Task: estimate the LDA result for CdZn5O6 (P3m1) (remark: doubtful: the gap is so narrow that the bands may be inverted).
Answer: average electron effective mass 0.08 m_0

Q: What does AM05 give for BaCaHf2O6 (P4/mmm) (in the unit cell of BaCaTi2O6)?
A: The average electron effective mass is 0.43 m_0.

Task: estimate the LDA result for MnZnO3 (R32) ((0001) in-plane biaxial strain of -1.5%).
Answer: average electron effective mass 2.97 m_0

Task: estimate the rSCAN result for Ti2N2O (Cmc21) ((100) plane strained biaxially by -3%, remaining dimensions unchanged).
Answer: average electron effective mass 1.30 m_0

Q: What does r²SCAN give for GaAl7P8 (Pm)?
A: The average electron effective mass is 0.33 m_0.

Q: What does SCAN give for In2Al3P3As2 (R3m)?
A: The average electron effective mass is 0.36 m_0.

Q: What does mBJ give for LiAu7O4 (C2/m)?
A: The average electron effective mass is 1.17 m_0.

Q: What does LDA give for CdMg2ZnS3Se (Cm) (+2.4% biaxial strain in the (001) plane)?
A: The average electron effective mass is 0.17 m_0.